| crystal | space group | system | theory | remark | result |
|---|---|---|---|---|---|
| vacancy-compensated Sc-doped Pca2₁ HfO2, Sc on 6.25% of cation sites and vacancies on 1.56% of O sites | - | (111) film at 0% biaxial strain, one quasi-random Hf30Sc2O63 cell, uniform polarization reversal with oxygen crossing the cation planes, through Pbcm | HSE06 on r2SCAN+rVV10 geometries | - | calculated band gap (at the transition state) 4.9 eV |
| AlN(10-10) surface with each top-layer Al capped by one OH and each top-layer N by one H | - | band of the O-H stretch of weakly hydrogen-bonded OH bonded to Al (one mode per cell) at the reacting site after the step O-H* + HfCl4 → O-HfCl3* + HCl, 0.9 nm² cell | DFT (PBEsol) | not checked against measurements; the product may have lower forms; rough, from few k-points | integrated IR absorption intensity per cell, summed over both in-plane polarisations 86 km/mol |
| individual ruthenium atom adsorbed on Cu(111) with 1/4 ML of ruthenium embedded in the first atomic layer | - | - | DFT (PBEsol) | the same calculation in r2SCAN+rVV10 missed its lab check on metal adatoms; the adatom is metastable, as it's lower once it enters or rearranges the surface; functionals disagree on its spin; the added element's arrangement is assumed | adsorption energy relative to the free atom (negative = bound) -5.104 eV |
| C_O-H complex near the a-Al2O3/a-InGaZn4O7 interface | - | 0.3 Å into the amorphous Al2O3 from interface 1 | HISS | one site in one model; a metastable level in HSE06; the same calculation in HSE06 missed its lab check | (+2/+1) charge transition level above the VBM of amorphous InGaZn4O7 2.02 eV; (0/-1) charge transition level above the VBM of amorphous InGaZn4O7 2.24 eV |
| monoclinic HfO2 | P2_1/c | magnesium substitutional on hafnium paired with an interstitial lithium atom, charge 0, spin 1/2, about C1 symmetry, nucleus: Hf with 7 O at 2.03 to 2.23 Å, 2.18 Å from the atom with the most spin | PBEsol on HSE06 geometries | this charge is never the stable one; the isotropic part lacks core polarization | ¹⁷⁷Hf isotropic hyperfine parameter a_iso -12.7 MHz; ¹⁷⁷Hf dipolar HFC A_dip (A∥ = A_iso + 2A_dip) -0.40 MHz |
| hydroxylated α-Al2O3(0001), with 15.3 bridging OH per nm² | - | reaction O-H* + Sn(tBu)(NMe2)3 → O-Sn(tBu)(NMe2)2* + HNMe2 (first ligand exchange), 1.37 nm² cell | r2SCAN+rVV10 | other bonds change too | E_HOMO (slab, vs. vacuum, after reaction, any gas product removed) -4.84 eV; energy of the slab's lowest unoccupied state relative to the vacuum level after reaction and removal of any gas-phase product -0.87 eV; reaction-induced change in the cell's outward surface dipole, with any gaseous byproduct removed, relative to the surface before the step 0.27 e Å |
| reaction Ni(CH2CHCH2)(Cp)* → Ni(CH2CCH2)(Cp)* + H* on Ni-terminated δ-Ni2Si(100) (axes b < a < c) precovered with 5.7 CH3 per nm² | - | 1.05 nm² cell | harmonic transition-state theory on rev-vdW-DF2 | this method missed its lab check on clean surfaces' barriers; the layer rearranges into a higher form than its reference, and a lower one may exist; may be too fast, as any rise to the separated fragments isn't counted | log10(kf/s⁻¹) at 200 °C 5.4; log10(kf/s⁻¹) at 300 °C 6.7; log10(kf/s⁻¹) at 400 °C 7.6 |
| a free-standing (101) film of 8 cation layers cut from polar orthorhombic (Pca21) ZrO2 | - | polar axis c, with 3 H2O taken up on each face and 1 × (H⁺ taken off on the positive face and H⁺ added on the negative face) per 37 Å² cell | LDA on r2SCAN+rVV10 geometries | not checked against measurements; the bare film is only metastable | cumulative H2O adsorption energy per cell on the initially bare film (negative if energetically favoured) -11.395 eV |